DFT results

Crystal	Symmetry	System	Method	Theoretical bandgap [eV]
LaYFe2C4	P1	2 + 2 superlattice	r2SCAN	0.00
Ba₂MgCu₃Sb₄	P4̄m2	-	HSE06	0.00